DFT results

## SiH2Cl2* on Si-terminated tetragonal WSi2(112) with O* preadsorbed at 12.9 nm⁻², A = 1.24 nm²
rev-vdW-DF2 results
remark: the surface itself rearranges; may include a further rebuilding of the surface
total net Bader charge summed over the adsorbate atoms: 0.05 e
adsorption-induced work function shift Δφ: -0.58 eV
maximum harmonic vibrational wavenumber of the adsorbate: 2237 1/cm

## zirconium(IV) carbide (space group Fm-3m, no. 225), Ta_i defect
RPBE on r2SCAN geometries results
remark: not checked against measurements
dissolution energy of Ta, referenced to bulk Ta: 8.26 eV

## cyclo[C(CH2CH3)CH2CH2CHCH]* → EtCpH* + H* on Rh(100), EtCpH: 1-ethylcyclopentadiene
RPBE//rev-vdW-DF2 results
energy barrier for the surface reaction from the adsorbed initial state: 0.30 eV

## ZnO(10-10) (wurtzite), hydroxylated, with 3.0 terminal OH/nm², 3.0 bridging OH/nm² and 3.0 H2O/nm², surface O atom (bonded to Zn, and to Ti of the adsorbate; accepting an H bond from O; 0.1 Å below the adsorbate-free surface's top heavy atom) beside the adsorbed product of the step O-H* + TiCl4 → O-TiCl3* + HCl, surface concentration Γ = 0.75 nm⁻²
PBEsol ΔSCF on r2SCAN+rVV10 geometries results
remark: its lab check passed, but had no case like this; the product may have lower forms
O 1s binding energy (referenced to the vacuum level of the adsorbate-free surface, calibrated to one measured line): 535.01 eV
ΔBE(O 1s) vs. the substrate peak: -0.04 eV

## reaction AlH3(N(CH3)3)* → AlH3* + N(CH3)3* on Al/Ni-terminated NiAl(110) precovered with 2.1 PF3 per nm², A = 0.94 nm²
RPBE//rev-vdW-DF2 results
remark: only an estimate, as no saddle converged; the clean surface's value is doubtful
ΔΔE_TS (covered − clean, each vs. gas phase): 0.09 eV

## Ti2CN (space group I41/amd, no. 141), Cd diffusion by exchange with a vacancy, alloy with ordered site occupancy, diffusing atom at a Ti lattice site, forming a pair with a missing Ti atom
DFT (r2SCAN) results
remark: this method missed its lab check
Q at fixed vacancy concentration: 4.17 eV

## β-Si3N4 (space group P63/m), O on N's site next to a vacancy of N, on the N site with 3 Si neighbours at a mean 1.73 Å and the N site with 3 Si neighbours at a mean 1.74 Å, net spin 0 μB at charge -2 and 1 μB at charge -3
DD-r2SCAN results
remark: such barriers missed their lab check, and real ones can be far lower
classical electron capture barrier at charge -2 from the configuration coordinate diagram: 0.03 eV
Marcus-theory energy barrier to electron capture, initial charge -2: 0.02 eV

## otherwise H-covered diamond(001)-2×1, reaction Br* + H* → HBr(g) (recombinative desorption) at the two atoms of one dimer (C-Br and C-H), surface supercell of 1.01 nm²
HSE06-D3(BJ)//r2SCAN+rVV10 results
remark: not checked against measurements; the surface rearranged as it relaxed
reaction energy ΔE_r to the isolated products: 3.40 eV